Computed values

gaseous AgF2, name: silver difluoride / ωB97M-V//ωB97X-D3(BJ) / Ag 4d weight in the excess-electron MO of the relaxed anion: 47 % / F 2p weight in the excess-electron MO of the relaxed anion: 30 % / Ag 5s weight in the excess-electron MO of the relaxed anion: 20 % / RMS radius of the excess-electron orbital in the relaxed anion: 1.5 Å
4H-SiC(0001), with one H on each top Si atom, O atom (in H3O4Ru; bonded to Ru) of reacted RuO4 (split into ORu (on C and Si) and 3 × OH (with H from the slab, on Si)), coverage 1.02 per nm² / PBEsol ΔSCF on r2SCAN+rVV10 geometries (remark: not checked against measurements; other products may be lower) / O 1s binding energy minus that of O bonded to Ru in gaseous RuO4: -4.85 eV
monoclinic HfO2 (P21/c), pair made of Hf-site Si and Hf-site Ta, charge +1, C1 symmetry, local vibrational mode: the 2nd highest of 2, mainly a stretch of O-Si / r2SCAN (remark: its lab check passed, but had no case like this; may lie within the host's longitudinal optical band) / change in harmonic wavenumber when the defect's silicon-28 atom is replaced by silicon-30: -6.7 1/cm / harmonic isotopic shift on replacing ¹⁶O with ¹⁸O at a site 1.66 Å from the defect's Si: -26.7 1/cm
cubic Au2HfAl (Fm-3m), r2SCAN structure / LAK + Boltzmann transport with a constant mean free path (remark: the same calculation in r2SCAN missed its lab check; the lattice has imaginary phonons at 295 K in one or more functionals) / ordinary R_H at 295 K (low-field limit, negative if electron-like): -3.64 ×10⁻¹⁰ m³/C
product complex of the gas-phase reaction CH3CH2SH + Si(OH)3(Si(OH)3) → SiH(OH)3 + Si(OH)3(SCH2CH3), singlet; second reactant: a molecular model of an oxygen vacancy, which is an Si-Si bond; surface modeled: silica / r2SCAN-D4//ωB97X-D3(BJ) (remark: not checked against measurements) / enthalpy minus the summed enthalpies of the isolated reactants, all at 298 K: -127.5 kJ mol⁻¹
elementary step SiCl3N(CH3)2* + * → N(CH3)2* + SiCl3* on Si-terminated Mo5Si3(110) / harmonic transition-state theory on RPBE//rev-vdW-DF2 (remark: only an estimate, as no saddle converged; further bonds break past the saddle) / log10(k_rev/s⁻¹) at 300 °C, per site at unit coverages: -1.9 / log10 of the reaction probability per gas-surface collision at 300 °C: -18.7
S_Ni at the Σ5 (210)[001] STGB of CsCl-type NiAl, one solute atom per 0.73 nm² / RPBE (remark: not checked against measurements) / minimum segregation energy over all sites, relative to a substitutional site in bulk NiAl (negative if bound): -1.23 eV
cation-codoped polar orthorhombic HfO2 containing Ca (6.25% of cation sites) and Mo (6.25% of cation sites), stress-free, one quasi-random Hf28Ca2Mo2O64 cell / HSE06 (remark: not checked against measurements) / a-axis length: 5.263 Å / lattice parameter b: 5.044 Å / unit-cell edge c: 5.075 Å
bare Ru(0001), one impact of a neutral 25 eV Cl atom, incident along the normal, aimed at a point 0.1 Å from the highest Ru atom, on a line that passes 0.10 Å from Ru at the top and 1.48 Å from Ru 2.0 Å below the top, slab at 0 K, depths below the host's highest atom, negative above it / r2SCAN molecular dynamics (remark: one trajectory, not a mean) / kinetic energy of the target slab 38.6 fs into the simulation: 9.45 eV / kinetic energy of the target slab 81.4 fs into the simulation: 6.32 eV / kinetic energy of the target slab 123.4 fs into the simulation: 4.20 eV
cyclo[CH(SiH2)CHCHCHCH](ads) → cyclo[CH(SiH)CHCHCHCH](ads) + H(ads) over Si-terminated NiSi2 (111) / rev-vdW-DF2 (remark: the saddle has no imaginary mode on a rigid slab; the barrier may be too low, as DFT didn't follow the whole path) / Si–H distance in the transition state, breaking bond: 2.01 Å / net charge on the adsorbate at the saddle point (Bader partitioning): -1.23 e / change in forward activation energy on including zero-point energy: -0.08 eV
gaseous TiH⁺, triplet, cation of: titanium monohydride / ωB97X-D3(BJ) / vibrational zero-point energy: 0.108 eV / harmonic vibrational frequency: 1748 1/cm
Al2O3 in the amorphous state, one Kr atom, at one cell's lowest site, centred 0.66 Å from the nearest atom of the undisturbed glass, closest contact Kr to O 2.94 Å, at rest / r2SCAN+rVV10 (remark: a learned potential made the glass; bonds of the glass change) / guest harm. vib. freq. (highest, glass fixed): 120 1/cm / ω_harm of the guest (2nd highest mode, fixed host): 110 1/cm / 3rd highest harmonic vibrational wavenumber of the guest in the rigid glass: 80 1/cm